Formula, Space group, Functional, Result, experiment
211 MAX phase AlZr2C, -, r²SCAN, density 5.29 g/cm³; formation energy with respect to competing phases 46 meV per atom; atomization energy per atom 6.39 eV/atom; N(EF) 0.29 per eV per atom, density = 5.3 g/cm³ (theoretical density from lattice parameters)
Nb9CsS18, P-6m2, GGA-PBEsol, density 3.37 g/cm³; N(EF) 0.48 per eV per atom, -
NaAu4Hg2, R-3m, GGA-PBE, density 12.92 g/cm³; formation energy with respect to competing phases 46 meV per atom; atomization energy per atom 2.07 eV/atom; N(EF) 0.27 per eV per atom, -
Ca2Tl4O3, P-3m1, r²SCAN, density 8.29 g/cm³; formation energy with respect to competing phases 36 meV per atom; atomization energy per atom 3.96 eV/atom; N(EF) 0.22 per eV per atom, -
CdCs2O2, I4/mmm, r2SCAN+rVV10, density 4.98 g/cm³; formation energy with respect to competing phases 65 meV per atom; atomization energy per atom 2.95 eV/atom, -
CoAs, P63/mmc, r²SCAN, density 8.27 g/cm³; formation energy with respect to competing phases 45 meV per atom; atomization energy per atom 3.96 eV/atom; N(EF) 0.57 per eV per atom, CoAs (Pnma): density = 8.22 g/cm³ (300 K)
B2 PdLi, -, r²SCAN, density 7.26 g/cm³; atomization energy per atom 3.23 eV/atom; N(EF) 0.285 per eV per atom, -
Tl2AuBr, I4/mcm, r2SCAN+rVV10, density 10.37 g/cm³; formation energy with respect to competing phases 149 meV per atom; atomization energy per atom 2.85 eV/atom; N(EF) 0.06 per eV per atom, -
SnTh2C6, P-3m1, r²SCAN, density 7.76 g/cm³; formation energy with respect to competing phases 162 meV per atom; atomization energy per atom 6.89 eV/atom; N(EF) 0.31 per eV per atom, -
BeIrZr, Pnma, GGA-PBEsol, density 11.17 g/cm³; N(EF) 0.61 per eV per atom, -
Ac2PI, R-3m, LDA, density 7.86 g/cm³; N(EF) 0.36 per eV per atom, -
CuCs3Ge4, Pmmn, r²SCAN, density 4.38 g/cm³; formation energy with respect to competing phases -24 meV per atom; atomization energy per atom 2.94 eV/atom, -
CsI3Br3, P1, r2SCAN+rVV10, density 4.32 g/cm³; formation energy with respect to competing phases 52 meV per atom; atomization energy per atom 1.99 eV/atom, -
HgAu2P2, Cmcm, r²SCAN, density 10.37 g/cm³; formation energy with respect to competing phases -74 meV per atom; atomization energy per atom 3.02 eV/atom; N(EF) 0.01 per eV per atom, -
Tl2Li2SiSe4, Ibam, r2SCAN+rVV10, density 5.69 g/cm³; atomization energy per atom 3.47 eV/atom, -
Pd2AgAuH2, Cmmm, r²SCAN, density 12.37 g/cm³; formation energy with respect to competing phases 54 meV per atom; atomization energy per atom 3.24 eV/atom; N(EF) 0.17 per eV per atom, -